Calculated properties

Q: What does r2SCAN+rVV10 give for a single Zn adatom on Si(111), with one H on each top Si atom?
A: The shortest adatom–H bond length at the global-minimum site is 3.01 Å, the adatom z coordinate at its ground-state site, with the clean surface's topmost atom at z = 0 is 2.03 Å, the net atomic charge from Bader analysis at the most stable site is 0.03 e and the absolute Hirshfeld spin moment of the adatom at its most stable site is 0.00 Bohr magnetons.